At the HSE06 level, gallium vacancy in the vicinity of the interface between a pseudomorphic Al$_{0.25}$Ga$_{0.75}$N layer and GaN(0001) (GaN (000-1) N-face against Al$_{0.25}$Ga$_{0.75}$N, interface 2, 1.6 Å into GaN, site bonded to 4 N) (remark: one site in one model; a metastable level; the defect moves or rebonds away from this site; this method missed its lab check; includes rebonding) shows a trap energy E$_T$ − E$_v$ in GaN band-edge reference, vertical transition +3 → +2 of 2.06 eV, a relaxation energy after the vertical transition from charge +3 to +2 of 1.06 eV, a trap energy E$_T$ − E$_v$ in GaN band-edge reference, vertical transition +2 → +3 of -0.24 eV, a relaxation energy after the vertical transition from charge +2 to +3 of 1.24 eV and an offset ΔQ of the potential energy minima in the configuration coordinate diagram, +3/+2 of 14.4 amu^½ Å. At the r2SCAN+rVV10 level, the reaction Cd* + CO(g) → Cd(CO)* at a top Cd atom (originally bonded to 7 F) on CdF$_2$(111) (1.50 nm² surface cell) (remark: not checked against measurements) shows a ΔE of ligand uptake of -0.40 eV. At the HSE06 level, F on O's site next to Ti on Hf's site in monoclinic HfO2 in P21/c (charge 0, spin 1/2, on the O site with 3 Hf at a mean 2.08 Å, about C1 symmetry, nucleus: Ti with 6 O at 2.00 to 2.32 Å and 1 F at 2.21 Å, part of the defect and with the most spin) (remark: transition-metal guests' couplings missed their lab check; much of the isotropic part may be the PAW potential's error; the orbital term is left out, and may be large) shows a ⁴⁷Ti hyperfine matrix eigenvalue with the smallest absolute value of 26.6 MHz, an intermediate-magnitude principal value of the ⁴⁷Ti hyperfine tensor of 31.3 MHz, a largest-magnitude principal value of the ⁴⁷Ti hyperfine tensor of 83.6 MHz and an a$_{iso}$^core(⁴⁷Ti) of 62.3 MHz. At the rev-vdW-DF2 level, NH3 adsorbed on Ir(111) precovered with 1.9 CH2CHCH2 per nm² (1.03 nm² cell) (remark: this method missed its lab check on clean surfaces) shows an adsorbate binding energy (negative = attractive) of -0.97 eV and a change in adsorption energy relative to the clean surface (positive = weaker binding) of 0.33 eV. At the r2SCAN+rVV10 level, a lone Cr adatom at a square-microfaceted A step on Au(111) shows a relative energy of the lower-edge step site (terrace = 0) of -0.797 eV. At the r2SCAN+rVV10 level, the band of the rock of CH3 bonded to N (the higher in wavenumber of 2 such; one mode per cell) at the reacting site after the step O-HfCl3* + Me2NNH2 → O-HfCl2(NHNMe2)* + HCl (earlier: HfCl4 binds at O-H and loses Cl as HCl) on α-cristobalite SiO$_2$(101) slab bearing 4.9 single silanols (≡Si-OH) per square nanometer of surface (cell area 1.6 nm²) (remark: not checked against measurements; the product may have lower forms) shows an infrared intensity per cell for polarization perpendicular to the surface of 2.0 km/mol. At the LAK on r2SCAN geometries level, a Ga atom (bonded to 4 O; 3.49 Å from the defect) at interstitial H (charge -1; as H on metal; nearest metals Zn at 1.8 Å, In at 1.8 Å, In at 2.7 Å, Zn at 3.3 Å and Zn at 3.3 Å) in a-In–Ga–Zn–O with cation ratio In:Ga:Zn = 3:2:1 (remark: such values missed their lab check; a learned potential made the glass; usually not the lowest form at this charge) shows a ⁷¹Ga quadrupole coupling constant (C_Q) of 15.3 MHz. At the r2SCAN+rVV10 level, the band of the scissor of CH2 bonded to two C (one mode per cell) at the reacting site after the step O-H* + Ru(EtCp)2 → O-Ru(EtCp)* + EtCpH on hydroxylated (0001) surface of α-Al$_2$O$_3$ at a bridging OH coverage of 15.3 nm⁻² (cell area 1.4 nm²) (remark: such values missed their lab check in r2SCAN+rVV10; the product may have lower forms) shows a vibrational frequency in the harmonic approximation of 1455 cm-1. At the RPA@PBEsol//r2SCAN+rVV10 level, the reaction H2S(g) → S(surface) + H2(g) on initially clean Ge(100)-p(2×2) with buckled dimers after adsorption of 1.6 S atoms per nm² (1.28 nm² surface cell) (remark: r2SCAN+rVV10 missed its lab check on metals; a rebuilt layer, which a real surface needn't reach) shows a ΔE$_r$ averaged over coverage from 0 to this value of -0.84 eV. At the HSE06 level, In-on-Hf substitutional defect near the amorphous HfO$_2$/amorphous InGaZn$_4$O$_7$ heterointerface (within a-HfO$_2$, 2.0 Å beyond interface 2, first shell of 8 O) (remark: one site in one model) shows a net spin polarization N↑ − N↓ in charge state -1 of 0.00 Bohr magnetons, an In–O bond length, the shortest bond of the In atom, in charge state -1 of 2.082 angstrom and an atomic charge of In in the intrinsic atomic orbital basis, charge state -1 of 1.13 e. At the rev-vdW-DF2 level, the band of the symmetric C-H stretch of CH3 bonded to Al (the higher in wavenumber of 2 such; one mode per cell) at the reacting site before the step AlMe2* → AlMe* + Me* (earlier: AlMe3 monomer dissociates at its bond to Me) on bare amorphous InGaZnO4 (1.2 nm² cell) (remark: not checked against measurements; one small patch, and a learned potential made the glass) shows an infrared intensity per cell for polarization perpendicular to the surface of 5.9 km/mol. At the HSE06 at r2SCAN's lattice level, a defect pair of a Li-for-Al substitution and a C-for-N substitution in wurtzite AlN in P6$_3$mc (q = -2, C3v) shows a ⟨d(C–Al)⟩ over 3 Al neighbors of the defect C of 1.893 angstrom and a ⟨d(Li–N)⟩ over 3 N neighbors of the defect Li of 1.993 angstrom. According to r2SCAN with HSE06 band edges, a Te-for-S substitution in zinc-blende ZnS (growth conditions chosen to minimise the dopant's formation energy, chemical potentials of -1.14 eV (Te) and -1.97 eV (S) referenced to the elements) (remark: not checked against measurements) has a ΔE$_f$(q = +1) with the Fermi energy at the VBM of 0.29 eV, a ΔE$_f$(q = 0) with the Fermi energy at the VBM of 0.54 eV and a formation energy ΔE$_f$ with the Fermi level at the center of the bandgap of 0.54 eV. According to HSE06, an interstitial W atom in orthorhombic MoO$_3$ (remark: a lower state may be missing; spin-orbit coupling matters here, and is left out; less sure for a partly filled d or f shell; a charge may not be stable; the host's gap is unsure; a less sure level; this method missed its lab check) has a trap level E$_t$ − E$_v$ (0/+) of 2.78 eV and a trap depth E$_c$ − E$_t$ (0/+) of 0.74 eV. According to TASK, N-on-O substitutional defect near the amorphous Al$_2$O$_3$/amorphous InGaZnO$_4$ heterointerface (d$_{int}$ = 0.2 Å (in a-InGaZnO$_4$, from interface #1)) (remark: one site in one model; a metastable level in HSE06; the glass itself may hold the carrier; includes a wider rearrangement of the stack; an unsure charge correction; its depth differs with its charge; the same calculation in HSE06 missed its lab check) has an E$_t$ − E$_v$ (+7/+6), a-InGaZnO$_4$ of 0.59 eV. At the transition-state theory on RPBE//r2SCAN+rVV10 level, the reaction Ga-N-H* + BCl3 → Ga-N-BCl2* + HCl (next cycle's ligand exchange; following N-H* + GaMe3 → N-GaMe2* + CH4 and then N-GaMe2* + NH3 → N-GaMe(NH2)* + CH4 and then N-GaMe(NH2)* + NH3 → N-Ga(NH2)2* + CH4; the grafted Ga is bonded to one N and one NH2 of the surface) on (0001) surface of β-Si$_3$N$_4$ covered with NH$_2$ (6.0 nm⁻²) and NH (6.0 nm⁻²) (1.50 nm² supercell) (remark: r2SCAN+rVV10 missed its lab check on barriers) shows a log10 of the first-order rate constant in s⁻¹ for barrier crossing from the adsorbed state at 100 °C of 1.3, a log10 of the first-order rate constant in s⁻¹ for barrier crossing from the adsorbed state at 200 °C of 3.8, a log10 of the first-order rate constant in s⁻¹ for barrier crossing from the adsorbed state at 300 °C of 5.5 and a log10 of the first-order rate constant in s⁻¹ for barrier crossing from the adsorbed state at 400 °C of 6.6.